PBEsol at r2SCAN's lattice predicts that the point defect Na_In in bixbyite indium sesquioxide (space group Ia3̄) (q = 0, point group C2) has a mean distance from Na to 6 O neighbours (for the defect's Na) of 2.253 Å and a bond length O-O (at the defect) of 1.492 Å.
DFT (LDA) gives perovskite BaZrO3 with 1 Si for Zr in 8 formula units (stress-free, space group P1, pseudocubic axes a ≤ b ≤ c, single domain at 0 K and fixed strain) (remark: the same calculation in r2SCAN+rVV10 missed its lab check; a very soft mode makes the permittivity uncertain along one axis; functionals disagree over twofold along one direction; functionals disagree on how polar it is) a lowest principal static permittivity of 134, a middle principal static permittivity of 200 and a highest principal static permittivity of 212.
DFT-r2SCAN predicts that a Ga atom (bonded to 4 O; to 5 O without the defect; 2.89 Å from the defect) at an O vacancy holding one H (charge +1; as H on metal; the missing O was bonded to 3 Ga; nearest metals Ga at 1.6 Å, Ga at 2.8 Å, Ga at 2.9 Å, In at 3.1 Å and Ga at 3.5 Å) in amorphous In-Ga oxide (In:Ga = 1:2) (remark: such values missed their lab check; a learned potential made the glass; the sign means little, as η is near 1) has a quadrupole coupling C_Q of ⁷¹Ga of -26.0 MHz and a field-gradient asymmetry η of 0.91.
DFT-r2SCAN predicts that an O vacancy with added F near the interface of SiO2 on Si0.75Ge0.25(001) strained to Si (0.4 Å into the amorphous SiO2 from interface 1) (remark: one site in one model; one charge is only metastable; its depth differs with its charge; the same calculation in HSE06 missed its lab check) has a transition level above valence band of Si0.75Ge0.25 (0/-1) of 0.67 eV.
DFT-r2SCAN gives a Ga atom (bonded to 4 O; 3.72 Å from the defect) at an O vacancy holding one H (charge +1; as H on metal; the missing O was bonded to 2 Ga and 1 Zn; nearest metals Ga at 1.8 Å, Zn at 2.1 Å, Ga at 2.7 Å, Ga at 3.6 Å and Ga at 3.6 Å) in amorphous Ga-Zn mixed oxide with a molar Ga-to-Zn ratio of 2:1 (remark: not checked against measurements; a learned potential made the glass; without the cell's charged background, about 0.2 eV higher per unit of positive charge; with the core hole its sign may differ) an initial-state Ga 1s binding-energy shift (relative to its element's mean in the defect-free film) of 0.17 eV and an initial-state Ga 1s binding-energy shift (relative to the same atom without the defect) of 0.54 eV.
HSE06 on r2SCAN geometries gives interstitially incorporated Ge in H-containing amorphous SiOCN (11% H) (q = 0, mean over supercells) (remark: not checked against measurements; the glass is a bond-switching model; a lower path may be missing) a barrier to migrate 10 Å from its lowest site of 2.76 eV.
r2SCAN+rVV10 with HSE06 band edges predicts that the point defect Ru_Ge in cristobalite-like germanium(IV) selenide (space group I4̄2d) (chemical potentials referenced to the elemental phases) (remark: not checked against measurements) has a formation energy with Fermi level in mid gap of 1.45 eV and a most stable charge with Fermi level in mid gap of 0.00 e.
DFT-r2SCAN predicts that an O atom (bonded to 3 In and 1 Ga; 3.11 Å from the defect) at interstitial H (charge -1; as a hydroxyl; nearest metals In at 2.5 Å, In at 2.7 Å, In at 2.8 Å, Ga at 2.8 Å and Ga at 2.9 Å) in amorphous In-Ga-Zn-O (In:Ga:Zn = 10:1:1) (remark: such values missed their lab check; a learned potential made the glass; it may ionize in a larger cell; metals trap two of the electrons, and in HSE06 such forms are almost never as stable as charge +1) has a quadrupole coupling C_Q of ¹⁷O of -1.98 MHz and a field-gradient asymmetry η of 0.63.